DFT results

The (102) facet of MnCoAl₂ intermetallic [P4/mmm, #123] was studied in r2SCAN (remark: on (102), next to Al and Mn), where its r2SCAN activation energy for dissociation of adsorbed N₂ equals 1.16 eV, its r²SCAN barrier height Eb for dissociative chemisorption of gaseous N₂ equals 0.87 eV, its r²SCAN co-adsorption energy of adjacent N₂ fragments equals -1.27 eV and its ETS(N₂ dissociation, r²SCAN) equals 0.869 eV.
The (100) surface of Mn2Co3Si [Cmmm] was studied in r2SCAN, where its surface energy σ equals 2.3 J m-2.
Within LDA, tetragonal W₅Si₃(111) surface is found to have a surface energy σ of 2.8 J m-2.
Zr₆C₂N [P4₂/mnm, #136] was studied in r2SCAN, where its formation enthalpy equals -0.9 eV atom⁻¹.